{"compound": "Ge_3≡Ge• + Cl near the GeO2/Ge(001) interface", "system": "1.4 angstroms inside the germanium from interface 2", "method": "HSE06", "remark": "one site in one model; the site was built around H, so may be tight; a lower structure may be missing; not checked against measurements", "detachment energy of chlorine as a free atom, with the charge state staying at 0 [eV]": 2.17, "binding energy relative to an isolated Cl atom with the Fermi level at the Ge valence band maximum (positive = bound) [eV]": 2.17, "binding energy relative to an isolated Cl atom with the Fermi level at Ge midgap (positive = bound) [eV]": 1.96, "E_bind (isolated Cl atom reference, EF = E_CBM(Ge), > 0 if bound) [eV]": 1.63}
{"compound": "H/Si0.5Ge0.5(100)-(2×1) at a coverage of one H on each dimer atom", "system": "etch step (*GeH)(*Si)2SiH + HF(g) → (*Si)2SiHF + *GeH2 (HF breaking the Si-Ge dimer bond), reacting Si initially bonded to H (1.49 Å), Si (2.35 Å), Si (2.36 Å) and Ge (2.46 Å), breaking the 2.46 Å bond, cell area 1.22 nm²", "method": "r2SCAN+rVV10", "remark": "not checked against measurements; one random arrangement of the alloy", "adsorption energy E_ads before reaction (negative = exothermic) [eV]": -0.24}
{"compound": "reaction Ru(CH2CHCHCH2)(PhEt)* → Ru(CH2CHCCH2)(PhEt)* + H* on Ru(10-15) precovered with 5.9 CO per nm²", "system": "1.69 nm² cell, PhEt: ethylbenzene", "method": "RPBE//rev-vdW-DF2", "difference in gas-referenced transition-state energy between the covered and clean surfaces (covered − clean) [eV]": 1.84}
{"compound": "rutile O2Sn", "system": "nitrogen–nitrogen defect pair (N_O–N_O), charge +1, spin 1/2, about C1 symmetry, nucleus: Sn with 4 O at 1.96 to 2.08 Å and 2 N at 2.09 to 2.14 Å, 2.09 Å from the atom with the most spin", "method": "DD-PBE0 on HSE06 geometries", "remark": "this charge is never the stable one", "integrated spin magnetization in the atom's Voronoi volume [electrons]": 0.003}
{"compound": "two GaSe-type InTe layers stacked antiparallel in the AbbA CbbC sequence", "system": "stacking notation starts at the bottom, capitals mark anions", "method": "rev-vdW-DF2 with spin-orbit coupling", "remark": "not checked against measurements", "VBM energy at 0.14 of the Γ→M path referenced to the vacuum level above [eV]": -5.106, "layer-projected weight of the valence band maximum (VBM) on layer 1 from the bottom [%]": 50, "layer-projected weight of the valence band maximum (VBM) on layer 2 from the bottom [%]": 50, "conduction band edge at Γ with respect to the vacuum level above the slab [eV]": -4.313, "layer-resolved CBM weight (layer 1, numbered bottom to top) [%]": 50, "layer-resolved CBM weight (layer 2, numbered bottom to top) [%]": 50}
{"compound": "decomposition of adsorbed SiBr3Cl to adsorbed SiBr3 and adsorbed Cl on the silicon-terminated (10-11) face of hexagonal MoSi2", "method": "r2SCAN+rVV10//rev-vdW-DF2", "remark": "not checked against measurements; the surface itself rearranges", "energy of reaction with all species adsorbed separately [eV]": -1.08}
{"compound": "transition state for gas-phase abstraction from B(CH3)3 by atomic oxygen to give B(CH2)(CH3)2 and OH", "system": "via the spin-triplet route", "method": "ωB97X-D3(BJ)", "magnitude of the imaginary wavenumber [cm^-1]": 1315, "Hirshfeld fragment charge (first reactant) [e]": 0.11, "integrated spin density on the atoms of reactant 1": 0.49}
{"compound": "Ni", "space_group": "Fm-3m, cubic", "system": "single B-step kink (close-packed step, triangular microfacet) on (111), non-reconstructed (13 15 7) vicinal model, 8.6 Å between kinks, 7.1 Å terraces, Ni site with CN = 8 for r_cut = 2.94 Å", "method": "PBEsol", "z − z_bulk (z along the outward normal of the vicinal surface) [Å]": -0.07, "mean bond strain with respect to the bulk crystal [%]": -1.2, "occupied d-band center relative to the Fermi level [eV]": -1.76, "on-site magnetic moment m [μ_B]": 0.71}
{"compound": "unsupported (011) nanosheet comprising 8 cationic layers of orthorhombic Pca21-Hf0.5Zr0.5O2", "system": "[001] polar axis, alternating Hf/Zr cation planes, F⁻ adsorption on the positive face and F-for-O substitution on the negative face, 3 of each per 75 Å² (1×2) cell", "method": "r2SCAN+rVV10", "remark": "not checked against measurements; it may have no barrier to the lower form; only metastable", "vacuum level on the side the polarization points toward minus that on the opposite side [eV]": -0.01}
{"compound": "diamond cubic Si", "space_group": "Fd-3m, cubic", "system": "gold–chromium defect pair (Au_Si–Cr_i), charge -1, spin 2, about Cs symmetry, nucleus: Si with 4 Si at 2.32 to 2.44 Å and 1 Cr at 2.49 Å, 2.49 Å from the atom with the most spin, mean of 2 alike", "method": "r2SCAN on HSE06 geometries", "remark": "sensitive to the k-mesh", "integrated spin magnetization in the atom's Voronoi volume [electrons]": 0.110}
{"compound": "glassy La2Hf2O7", "system": "reaction Hf-O + H2 → Hf-H + H-O of one molecule with one Hf-O bond, for cleavage of an individual 1.98 Å Hf–O bond chosen for a low-lying transition state, target Hf bearing 6 O, departing O shared by 1 Hf and 2 La at 106° and 128° to that bond", "method": "rev-vdW-DF2 on r2SCAN+rVV10 geometries", "remark": "barely checked against measurements; a learned potential made the glass; other bonds change too; probably about 0.2 eV too low, to judge by coupled cluster on molecules; the search is unsure in glasses with a metal; the attacked bond doesn't fully break", "barrier height from the molecule's lowest-energy configuration adjacent to the bond [eV]": 0.76}
{"compound": "diffusion of the interstitial C along the Σ7 (321)[-111] symmetric tilt grain boundary in CsCl-type NiAl", "method": "PBEsol", "remark": "not checked against measurements", "segregation energy referenced to the identical defect in bulk NiAl (negative values favor segregation) [eV]": -1.76}
{"compound": "missing N atom near the interface of a Si3N4 film on GaN(1-100)", "system": "6.3 Å into the GaN from interface 2, site bonded to 4 Ga", "method": "HSE06", "remark": "one site in one model", "total spin magnetization in charge state +1 [μ_B]": 0.00, "smallest Ga-Ga interatomic distance across the vacant site (charge state +1) [Å]": 3.20}
{"compound": "SiGe (F-43m) with V replacing 3.12% of the Ge atoms (7.3×10²⁰ cm⁻³)", "system": "atomically ordered alloy, neutral dopants on a regular lattice, r2SCAN cell of the dopant-free crystal, SOC off", "method": "r2SCAN", "remark": "not checked against measurements", "average energy of the lowest minority-spin V d-like level in the conduction band referenced to the VBM [eV]": 1.91, "lower band edge of the lowest minority-channel V d resonance in the conduction band with respect to the VBM [eV]": 1.39, "top of the lowest spin-minority V d-derived band in the CB, measured from the VBM [eV]": 2.51, "filling fraction of the lowest-lying minority-spin V d state in the conduction band [%]": 0.0, "V contribution to the lowest V d level in the conduction band, minority-spin channel [%]": 35}
{"compound": "c-[CCCH2CH2CCCH2CH2]* + O* → c-[CCCH2CH2CCCH2CH]* + OH* on Ir(100)", "method": "rev-vdW-DF2", "remark": "this method missed its lab check", "E_act vs. separately adsorbed reactants [eV]": 1.04}
{"compound": "a-InZnO (In:Zn = 1:5)", "system": "O atom (of those within 4 Å) whose 1s level changes most at an O vacancy (charge +2)", "method": "r2SCAN with a full core hole", "remark": "such values missed their lab check; a learned potential made the glass; some sites aren't minima in HSE06; some sites include a lasting rearrangement of the glass", "onset energy E_onset of the O K absorption edge at 0.25 Mb (average of the 9 sites with a first coordination shell of 4 Zn, 1 eV broadening, calibrated against the measured ZnO peak) [eV]": 531.95, "centre of gravity of the oxygen K-edge absorption spectrum over 528–548 eV, with 1 eV broadening and calibration to the measured peak of ZnO, averaged across 25 sites [eV]": 538.50, "center of gravity of the O K-edge absorption spectrum between 528 and 548 eV (broadened by 1 eV, calibrated against the measured peak of ZnO, lowest of 25 sites) [eV]": 538.11, "spectral centre of mass of the O K-edge absorption (528 to 548 eV, 1 eV smearing, calibrated using the measured peak of ZnO, maximum among 25 sites) [eV]": 538.95, "1-sigma spread of the intensity-weighted mean energy of the O K-edge absorption over 25 sites [eV]": 0.22, "normalized first moment of the O K-edge XAS (528 to 548 eV, 1 eV broadening, aligned to the measured ZnO peak), averaged across the 3 sites with bonds to 2 In and 2 Zn [eV]": 538.31}